DFT-r2SCAN predicts that Mg incorporated on the Ni sublattice in β-NiAl (1 in every 16 substituted) has a lattice constant a of 2.886 Å, an average of the 8 shortest interatomic distances from the doping site of 2.616 Å and a change in average atomic volume of 2.497 %.
DFT-HSE06 gives Mo substituting for Si in stannite Cu2HgSiTe4 (space group I-42m) (1 in 5) a lattice constant a of 6.163 Å, a c-axis length of 11.96 Å, an average of the 4 shortest interatomic distances from the doping site of 2.622 Å and a change in average atomic volume of 0.640 %.
DFT-r2SCAN gives Ca2Cu4SiGe (space group P-3m1) a lattice constant a of 4.109 Å, a c-axis length of 9.887 Å, a mass density of 4.998 g cm⁻³, a mean nearest-neighbour distance of 2.533 Å and a smallest interatomic separation of 2.411 Å.
DFT-r2SCAN gives Sc2AlN (space group P6_3/mmc) a lattice constant a of 3.204 Å and a c-axis length of 14.51 Å.
DFT-HSE06 gives ReSi11N16 (space group P1) a lattice constant a of 5.697 Å, a b lattice parameter of 7.782 Å and a c-axis length of 7.785 Å.
DFT-r2SCAN predicts that Hf3SiC (space group Cmcm) has a lattice constant a of 3.427 Å, a b lattice parameter of 11.05 Å and a c-axis length of 8.671 Å.
DFT-HSE06 gives B incorporated on the Si sublattice (site 2 of 5) in triclinic CaSi2O5 (1 in every 8 substituted) a lattice constant a of 6.519 Å, a b lattice parameter of 7.115 Å, a c-axis length of 8.432 Å, an average of the 6 shortest interatomic distances from the doping site of 1.891 Å and a change in average atomic volume of 6.103 %.
DFT-r2SCAN predicts that In incorporated on the Al sublattice (12-fold site) in CoAg2Al2 (space group I4mm) (1 in every 10 substituted) has a lattice constant a of 3.014 Å, a c-axis length of 16.68 Å, an average of the 12 shortest interatomic distances from the doping site of 2.919 Å and a change in average atomic volume of 2.200 %.